First-principles data

compound & symmetry & case & functional & (+/2−) thermodynamic transition level above the valence band edge [eV] & (+/2−) thermodynamic transition level below the conduction band edge [eV] & (2−/3−) thermodynamic transition level above the valence band edge [eV] & (2−/3−) thermodynamic transition level below the conduction band edge [eV] \\
\hline
Pb2ZrTiO6 & No. 160 & Cu_Ti defect & DD-RSH-CAM & 0.62 & 3.74 & 3.92 & 0.44 \\